DFT results

crystal & space group & case & method & remark & result \\
\hline
Ir-Pt-Al compound Ir$_{4}$PtAl$_{5}$ & P4/mmm, No. 123 & - & PBEsol & without LO-TO splitting & top zone-centre optical mode 441 cm⁻¹ \\
Zr$_{7}$C$_{2}$N$_{5}$ & P$\bar{1}$, No. 2 & sulfur at the nitrogen position (S$_{\mathrm{N}}$) (site 1 of 3), 1 in 10 & SOGGA & doubtful: it includes the strain energy of another functional's geometry & substitution energy E$_{sub}$ 1.93 eV \\
Ni-Cu compound Ni$_{7}$Cu$_{2}$ & P$\bar{3}$1m, No. 162 & (11$\bar{2}$0) face, 6.4 Å film & r²SCAN & - & work function φ 4.60 eV \\
Pt-Ag-Zn compound Pt$_{6}$Ag$_{2}$Zn & Fmmm, No. 69 & - & HSE06 & - & atomic volume 15.4 Å³/atom \\
ordered InSe$_{0.5}$S$_{0.5}$ & P2/m, No. 10 & (100) face, 9.3 Å film & r²SCAN & - & work function φ 5.08 eV \\
Sr-Ca-Rh-Ga compound SrCaRhGa & R3m, No. 160 & (11$\bar{2}$0) face, 10.6 Å film & rMS-RPBEl & - & work function φ 2.80 eV \\
Cd-Y-Au-Ag compound Cd$_{3}$Y$_{3}$Au$_{2}$Ag & P$\bar{6}$2m, No. 189 & - & HSE06 & - & ΔE$_{f}$ -0.63 eV/atom \\
SnGe$_{5}$Si$_{8}$ & Cm, No. 8 & neutral vacancy on the germanium sublattice (V$_{\mathrm{Ge}}$) (next to 3 Ge and 1 Si), 42-atom cell & r²SCAN & doubtful: the moment doesn't fit the electron count, so bands are partly filled on this k-mesh & net μ$_{spin}$ per cell 1.167 μB; highest spin magnetic moment among all atomic sites 0.256 μB \\
Cs$_{2}$Cd$_{2}$OSe$_{2}$ & C2/m, No. 12 & - & HSE06 & - & ΔE$_{f}$ -1.10 eV/atom \\
Ni-Ag-Cu compound NiAgCu$_{2}$ & I4/mmm, No. 139 & neutral copper on the silver site (Cu$_{\mathrm{Ag}}$), 32-atom cell, from the pure elements & r2SCAN+rVV10 & - & defect formation energy -0.39 eV \\
Sc-Zr-Cu compound ScZr$_{3}$Cu$_{4}$ & P4/mmm, No. 123 & (110) face, 11.3 Å film & HSE06 & - & work function φ 3.60 eV \\
Hf4ZrSe8Te2 & Cm & - & HSE03 & - & theoretical bandgap 0.22 eV \\
AgBiSTe & P4/nmm & (100) surface, 4.7 Å film & PBEsol & - & E$_{surf}$ 0.21 J/m2 \\
Pd-Au-Ag compound Pd$_{2}$Au$_{2}$Ag$_{3}$ & C2/m, No. 12 & (001) face, 12.5 Å film & MS-B86bl & - & work function φ 4.24 eV \\
Ti4GeC2Bi & P-6m2 & (11-20) surface, 4.7 Å film & HSE06 & - & mean density of states in a window of roughly ±0.2 eV centred on E$_{F}$ 0.260 states/eV per atom \\
Hf-Rh-In compound Hf$_{3}$Rh$_{2}$In$_{3}$ & P$\bar{6}$2m, No. 189 & iridium at the rhodium position (Ir$_{\mathrm{Rh}}$), 1 in 6 & r²SCAN & - & substitution energy E$_{sub}$ -0.22 eV \\
Mg-Pt-Al compound Mg$_{5}$Pt$_{6}$Al & Immm, No. 71 & - & OFR2 & - & theoretical bandgap 0.00 eV \\
Fe2Pd3Ni3 & Pmmm & - & HSE06 & - & highest spin magnetic moment among all atomic sites 3.630 μB \\
W-Pt compound W$_{3}$Pt & Pm$\bar{3}$n, No. 223 & - & optB86b-vdW & doubtful: it includes the strain energy of another functional's geometry & ΔE$_{f}$ 0.00 eV/atom \\
CuInSnTeSe$_{3}$ & P1, No. 1 & - & revM06 & - & theoretical bandgap 2.70 eV \\
ordered Mg$_{0.25}$Cd$_{0.75}$S$_{0.25}$Se$_{0.75}$ & Cm, No. 8 & (010) face, 6.4 Å film & r²SCAN & - & conduction band minimum below the vacuum level 3.71 eV \\
Ta-W compound Ta$_{2}$W & - & (001)-cut slab, about 10 Å thick, with Ti for the outermost Ta & HSE06 & - & theoretical bandgap 0.00 eV \\
Hf2Zr3S7Se3 & Cm & - & r2SCAN+D3(BJ) & - & ΔE$_{f}$ -1.79 eV/atom \\
Ru$_{3}$Te$_{8}$ (ruthenium telluride) & R$\bar{3}$, No. 148 & neutral ruthenium self-interstitial (Ru$_{\mathrm{i}}$), 33-atom cell, Ru-rich & r²SCAN & - & defect formation energy -1.65 eV \\